Calculated properties

Compound; Case; Theory; Transition-state interatomic distance of the Al–Si bond made in the reaction [Å]; Transition-state interatomic distance of the C–H bond made in the reaction [Å]; TS bond length of the Al–C bond that is cleaved [Å]; TS bond length of the Si–H bond that is cleaved [Å]; Lower bound on the imaginary mode frequency at the first-order saddle point [cm^-1]
H-covered (0001) face of 4H-SiC; "reaction Al(CH3)3(g) + H* → Al(CH3)2* + CH4(g) (exchange with a surface group; the two bonds swap partners) at a surface Si atom, 0.98 nm² cell"; r2SCAN+rVV10; 2.96; 1.57; 2.10; 1.98; 1234